r2SCAN+rVV10//rev-vdW-DF2 run on reaction Ir(MeCp)(chd)* → Ir(cyclo[CH2CHCHCHCHCH])(MeCp)* + H* on Ir(111) precovered with 5.6 CO per nm², 1.61 nm² cell, chd: 1,3-cyclohexadiene (remark: the same calculation in rev-vdW-DF2 missed its lab check on clean surfaces' barriers; it binds differently on the clean surface) finished: transition-state energy relative to that on the clean surface, both referenced to the gas phase = -0.20 eV
r2SCAN+rVV10//rev-vdW-DF2 run on reaction Rh(hfac)(CO)2* → Rh(hfac)(CO)* + CO* on Rh(211) precovered with 1.1 hfac per nm², 1.78 nm² cell, hfac: hexafluoroacetylacetonate (remark: the same calculation in rev-vdW-DF2 missed its lab check on clean surfaces' barriers; the slab's lower magnetic state isn't used; it binds differently on the clean surface) finished: transition-state energy relative to that on the clean surface, both referenced to the gas phase = 0.42 eV
optB88-vdW//rev-vdW-DF2 run on the reaction AlH3(N(CH3)3)* → AlH3* + N(CH3)3* on Mo(110) precovered with 10.7 O per nm², 1.12 nm² cell (remark: the same calculation in rev-vdW-DF2 missed its lab check on clean surfaces' barriers; the layer has a lower arrangement that the search missed; the layer rearranges into a higher form than its reference, and a lower one may exist; the clean surface was searched harder than the layer; only an estimate, as no saddle converged; further bonds break past the saddle) finished: transition-state energy relative to that on the clean surface, both referenced to the gas phase = 0.68 eV
rev-vdW-DF2 run on the reaction TaBr5* → TaBr4* + Br* on Si-terminated TaSi2(10-12) precovered with 6.5 I per nm², 1.53 nm² cell (remark: this method missed its lab check on clean surfaces' barriers; the surface itself rearranges; the layer rearranges into a higher form than its reference, and a lower one may exist; the search may have missed a lower arrangement of the layer; the clean surface was searched harder than the layer; only an estimate, as no saddle converged; it binds differently on the clean surface) finished: transition-state energy relative to that on the clean surface, both referenced to the gas phase = 2.95 eV
r2SCAN+rVV10//rev-vdW-DF2 run on reaction Si2Cl6* → 2 SiCl3* on Si-terminated CoSi2(111) precovered with 1.3 iPr-amd per nm², 1.49 nm² cell, iPr-amd: N,N'-diisopropylacetamidinate (remark: the same calculation in rev-vdW-DF2 missed its lab check on clean surfaces' barriers; only an estimate, as no saddle converged; the clean surface's cell may differ in width; the clean surface's value is doubtful; it binds differently on the clean surface) finished: transition-state energy relative to that on the clean surface, both referenced to the gas phase = 0.37 eV
rev-vdW-DF2 run on the reaction SiHCl3* → SiHCl2* + Cl* on Si-terminated PtSi(011) (axes b < a < c) precovered with 3.8 PF3 per nm², 1.58 nm² cell (remark: this method missed its lab check on clean surfaces' barriers; the layer has a lower arrangement that the search missed; the barrier may be too high, as the path starts above the reactants' lowest state; the layer rearranges into a higher form than its reference, and a lower one may exist; the saddle is mainly another motion than the bond's breaking; the clean surface's value is doubtful) finished: transition-state energy relative to that on the clean surface, both referenced to the gas phase = 0.26 eV
optB88-vdW//rev-vdW-DF2 run on surface reaction SiH3CH3* → SiH2CH3* + H* over IrSi(011), Si-terminated, axes b < a < c, with a preadsorbed F density of 5.1 per nm², supercell area of 1.57 nm² (remark: the same calculation in rev-vdW-DF2 missed its lab check on clean surfaces' barriers; the clean surface's value is doubtful) finished: transition-state energy relative to that on the clean surface, both referenced to the gas phase = -0.30 eV
optB88-vdW//rev-vdW-DF2 run on the reaction SiH3Cl* → SiH3* + Cl* on Si-terminated NbSi2(10-12) precovered with 9.1 Cl per nm², 1.53 nm² cell (remark: the same calculation in rev-vdW-DF2 missed its lab check on clean surfaces' barriers; the layer has a lower arrangement that the search missed; the barrier may be too high, as the path starts above the reactants' lowest state; the surface itself rearranges; counts from the reactant's rearranged layer; the top may be too high, as its layer is in a higher form than the reactant's; the search may have missed a lower arrangement of the layer; may include a further rebuilding of the surface; it binds differently on the clean surface) finished: transition-state energy relative to that on the clean surface, both referenced to the gas phase = 2.67 eV